iridium monosilicide (IrSi) in Pnma, #62, silicon atoms randomly occupying iridium lattice sites, 3.0 defects per 100 lattice sites, i.e. 6% of the Ir sublattice by LDA on PBEsol geometries (remark: a cell changed shape, which a film might not allow) => DOS at E_F 0.27 states/(eV atom)
amorphous In-Ga-Zn-O (In:Ga:Zn = 2:3:1), O atom (bonded to 1 In and 2 Ga; 2.45 Å from the defect) at interstitial H (charge -1; as H on metal; nearest metals Ga at 1.6 Å, In at 2.2 Å, Ga at 3.0 Å, Zn at 3.0 Å and Ga at 3.3 Å) by HSE06 on r2SCAN geometries (remark: such values missed their lab check; a learned potential made the glass; usually not the lowest form at this charge; includes a lasting rearrangement of the glass) => ¹⁷O quadrupolar coupling constant C_Q 4.98 MHz
amorphous HfO2 with 6.7 OH per nm², reaction O-H* + HfCp2Me2 → O-Hf(C5H5)Me2* + CpH (HfCp2Me2 = bis(cyclopentadienyl)dimethylhafnium) at a full inhibitor layer of acetylacetone (enol) (bound by Hacac + OH* → C5H7O2* + H2O; 3.3 per nm²), less one molecule per cell,, 1.19 nm² cell, gas at 10 Pa by transition-state theory on rev-vdW-DF2//r2SCAN+rVV10 (remark: not checked against measurements; from a constrained structure, not a true saddle; one patch of a glass that a learned potential made; the final products' energy is unknown; with estimated vibrations) => log10 of the net turnover frequency in s⁻¹ at 150 °C, neglecting competing reactions -47.3, log10 of the net turnover frequency in s⁻¹ at 250 °C, neglecting competing reactions -38.8, log10 of the net turnover frequency in s⁻¹ at 350 °C, neglecting competing reactions -33.0
polar dissociation of an isolated RuF3(OH) molecule to RuF3⁺ and OH⁻ by electron impact by CCSD(T)//ωB97X-D3(BJ) (remark: not checked against measurements; a ground state's spin is unsure) => thermodynamic threshold energy at 0 K 11.71 eV
Al(CH3)Cl2(ads) → Al(CH3)Cl(ads) + Cl(ads) on Al-terminated γ-TiAl(110) by rev-vdW-DF2 => d(Al–Cl) at the transition state for the bond being cleaved 3.21 angstrom, modulus of the imaginary harmonic frequency of the transition structure on a rigid slab 63 cm^-1, q_Bader(ads) at the TS -1.33 e, zero-point energy correction to the forward activation energy -0.01 eV
Al in Fm-3m, in tension along [221], other stresses relaxed by r²SCAN => ε_trans (⊥ load, ⊥ [1-10]) at ε_axial = +1% -0.3 %, ε_trans (⊥ load, ⊥ [1-10]) at ε_axial = +2.5% -0.8 %, ε_trans (⊥ load, ⊥ [1-10]) at ε_axial = +5% -1.5 %, ε_trans (⊥ load, ⊥ [1-10]) at ε_axial = +7.5% -2.2 %, ε_trans (⊥ load, ⊥ [1-10]) at ε_axial = +10% -3.2 %, ε_trans (⊥ load, ⊥ [1-10]) at ε_axial = +12.5% -4.4 %
the reaction SiClOH* → SiOH* + Cl* on Si-terminated Mo3Si(110) by optB88-vdW//rev-vdW-DF2 (remark: not checked against measurements) => ΔE_rxn (species adsorbed separately) 0.11 eV
parallel vdW bilayer with the lower WSe2 layer on AbA sites and the upper MoSe2 layer on CaC sites, sites listed from the bottom up, capitals for anions, layers strained to match, external perpendicular electric field D/ε_0, positive pointing up, clamped ions by r2SCAN+rVV10 (remark: not checked against measurements) => energy relative to AbA BcB stacking at 2 V/nm 0.05 meV per unit cell
uncovered (0001) face of ruthenium, F atom (bonded to 3 Ru of the surface) of the adsorbed product of the step MoF6 → MoF5* + F*, surface coverage 0.99 nm⁻² by RPBE ΔSCF on r2SCAN+rVV10 geometries (remark: not checked against measurements; the product may have lower forms) => F 1s binding energy shift relative to F bonded to Mo in gas-phase MoF6 (work function of the adsorbate-free surface added) -4.80 eV
silicon (Si), substitutional Te dopant neighboring a substitutional Au dopant, total magnetic moment 2 μB for q = +1 and 1 μB for q = 0 by DD-r2SCAN (remark: the spin is unsure; such barriers missed their lab check, and real ones can be far lower) => E_b (Marcus), electron capture, q = +1 0.46 eV, hole capture barrier from Marcus theory (initial charge state 0) 0.16 eV
gaseous CoBr2⁺, quintet, cation of: cobalt dibromide by B2GP-PLYP-D3(BJ)//ωB97X-D3(BJ) (remark: the triplet is spin-contaminated, so the true gap may differ much; a ground state's spin is unsure) => triplet–quintet electronic energy gap, E(triplet) − E(quintet) 0.52 eV
gas-phase reaction Hf(OiPr)4 + H2S → Hf(OiPr)3(SH) + iPrOH by PBE0-D3(BJ) (remark: not checked against measurements) => molar enthalpy of reaction, Δ_rH_m, at 298 K 28.8 kJ mol⁻¹, reaction entropy change at 298 K, 1 bar 32 J/(mol K)
t-ZrO2:Gd (P42/nmc) with 6.25% Gd on the cation sublattice and 1.56% charge-compensating V_O on the O sublattice, epitaxially strained to the (111) plane of the polar phase at -2% biaxial strain, in its own lowest-energy orientation, single Zr30Gd2O63 SQS by r2SCAN+rVV10 => crystal density 6.262 g/cm³, effective polar-mode frequency 244 cm^-1
tantalum cluster containing 4 atoms, supported on cobalt(0001), unreacted adsorbed state by r2SCAN+rVV10 (remark: this method missed its lab check) => energy of the heaped or upright form less the flat-lying form 0.97 eV
amorphous In-Ga-Zn-O (In:Ga:Zn = 3:1:2), O atom (bonded to 2 In and 1 Ga; 3.31 Å from the defect) at an O vacancy holding one H (charge +1; as H on metal; the missing O was bonded to 1 In and 3 Zn; nearest metals Zn at 2.0 Å, In at 2.1 Å, Zn at 2.4 Å, Zn at 2.5 Å and Zn at 3.4 Å) by r²SCAN (remark: not checked against measurements; a learned potential made the glass; without the cell's charged background, about 0.2 eV higher per unit of positive charge; with the core hole its sign may differ) => O 1s BE shift (initial state only) vs. mean O BE of the defect-free film 0.10 eV, O 1s binding energy shift in the initial-state approximation, relative to the same atom without the defect 0.06 eV
Cl2 adsorbed on fluorinated α-Al2O3(0001), with 15.3 bridging F per nm², coverage 0.73 per nm², intact by r2SCAN+rVV10 => shortest nonbonded Cl···F distance between adsorbate Cl and surface F 3.21 angstrom, largest change in Cl–Cl bond distance upon adsorption 0.001 angstrom